## MgCN2 in Pnma, #62, (010) surface plane, 8.1 Å thick film
HSE06 results
electron affinity χ: 1.46 eV

## VN in I41md, (110) surface, 6.6 Å film
PBEsol results
electron affinity χ: 3.14 eV

## Cu2HgGeSSe3 in Cm, #8, (010) surface plane, 12.1 Å thick film
HSE06 results
electron affinity χ: 4.77 eV

## Al2CO in I-42d, #122, (110) surface plane, 7.8 Å thick film
HSEsol results
electron affinity χ: 3.50 eV

## ZrPt2Se5Te in Cm, #8, freestanding sheet, N = 2 layers
r²SCAN+D3(BJ) results
remark: doubtful
electron affinity χ: 4.52 eV

## ZrS3 in P21/m, #11, freestanding sheet, 1L
r²SCAN+D3(BJ) results
electron affinity χ: 4.79 eV

## KZrF5 in Immm, #71, (100) surface plane, 10.4 Å thick film
HSE06 results
electron affinity χ: 1.50 eV

## AgAuAl2O4 in P-6m2, #187, (11-20) surface plane, 5.8 Å thick film
PBEsol results
electron affinity χ: 3.92 eV

## La3CuO6 in P2/m, (110) surface, 6.3 Å film
r2SCAN results
electron affinity χ: 4.02 eV

## ZrSnS2Se2 in C2/m, sheet, 2 layers
r²SCAN-L results
electron affinity χ: 6.01 eV

## Cd2Zn3S5 in C2, (100) surface, 17.6 Å film
vdW-DF3-opt2 results
electron affinity χ: 4.85 eV

## InCu3O2 in Cmce, #64, (010) surface plane, 11.0 Å thick film
r²SCAN+rVV10 results
electron affinity χ: 4.29 eV

## Rb2CdSbH in P21/m, (010) surface, 9.4 Å film
HISS+SOC results
electron affinity χ: 1.49 eV

## 2H-CuAlO2 in P63/mmc, (10-10) surface, 4.9 Å film
r2SCAN results
electron affinity χ: 3.05 eV

## ZnO in I4/m, #87, (110) surface plane, 11.6 Å thick film
WC results
electron affinity χ: 4.41 eV
expt.: ZnO (wurtzite, P63mc): electron affinity = 4.35 eV

## Sr2MgBi2 in Cmc21, #36, (110) surface plane, 18.8 Å thick film
optPBE-vdW results
electron affinity χ: 2.87 eV

## CaBe2N2 in I4/mcm, #140, (100) surface plane, 5.5 Å thick film
HSE06 results
electron affinity χ: 2.46 eV

## CsCaMnCl6 in C2, #5, (100) surface plane, 10.4 Å thick film
PBEsol results
electron affinity χ: 5.81 eV

## InGa2AlS6 in C2/c, #15, (001) surface plane, 12.4 Å thick film
PBEsol results
electron affinity χ: 4.85 eV

## Cs2KI3 in P-3m1, (11-20) surface, 10.5 Å film
HSE06 results
electron affinity χ: 1.47 eV

## BaAgBi in P4/nmm, #129, (100) surface plane, 7.5 Å thick film
r2SCAN results
electron affinity χ: 3.06 eV

## SrAs in Immm, #71, (100) surface plane, 11.4 Å thick film
r2SCAN results
electron affinity χ: 2.83 eV

## KHg2AlS4 in I222, #23, (100) surface plane, 12.8 Å thick film
PBEsol results
electron affinity χ: 4.06 eV

## MnTe2S6 in C2/m, #12, freestanding sheet, N = 2 layers
r2SCAN results
electron affinity χ: 5.61 eV